Simulation summary

| Formula | Space group | Method | Result | measured |
|---|---|---|---|---|
| zinc hydroxide fluoride | P6<sub>3</sub>mc | r2SCAN+rVV10 | density 4.47 g/cm³; energy above competing phases 38 meV/atom; cohesive energy 3.75 eV/atom | - |
| BIT | I4/mmm | r²SCAN | density 8.18 g/cm³; energy above competing phases 58 meV/atom; cohesive energy 5.25 eV/atom | density = 7.96 g/cm³ (tetragonal) |
| Ba<sub>4</sub>P<sub>2</sub>O | Cmce | r2SCAN+rVV10 | density 4.74 g/cm³; energy above competing phases -14 meV/atom; cohesive energy 4.41 eV/atom | - |
| Lu2Pd2Pb | P4/mbm | PBE | density 11.67 g/cm³; energy above competing phases -39 meV/atom; cohesive energy 4.54 eV/atom; states at Fermi level 0.53 per eV per atom | - |
| HfTiN2 | R-3m | r²SCAN | density 9.95 g/cm³; energy above competing phases 41 meV/atom; cohesive energy 7.05 eV/atom; states at Fermi level 0.39 per eV per atom | - |
| Cs4KAu5 | P3m1 | PBE | density 4.93 g/cm³; energy above competing phases 53 meV/atom; cohesive energy 2.16 eV/atom | - |
| TaRbOF<sub>4</sub> | C2 | r2SCAN+rVV10 | density 5.53 g/cm³; cohesive energy 5.65 eV/atom | - |
| GaAgCs<sub>2</sub>F<sub>6</sub> | R-3m | r²SCAN | density 5.14 g/cm³; energy above competing phases 8 meV/atom; cohesive energy 3.93 eV/atom | - |
| Mn<sub>2</sub>NiO<sub>6</sub> | Pnnm | r2SCAN+U | density 4.86 g/cm³; energy above competing phases 87 meV/atom | - |
| Ni<sub>5</sub>Li<sub>4</sub>O<sub>10</sub> | C2/m | r2SCAN+U | density 4.78 g/cm³; energy above competing phases 40 meV/atom | - |
| NbU<sub>4</sub>N<sub>5</sub> | I4/m | r²SCAN | density 13.52 g/cm³; energy above competing phases 51 meV/atom; cohesive energy 6.69 eV/atom; states at Fermi level 0.84 per eV per atom | - |
| MgK<sub>6</sub>Si<sub>8</sub> | R-3c | r²SCAN | density 1.65 g/cm³; energy above competing phases 46 meV/atom; cohesive energy 3.03 eV/atom | - |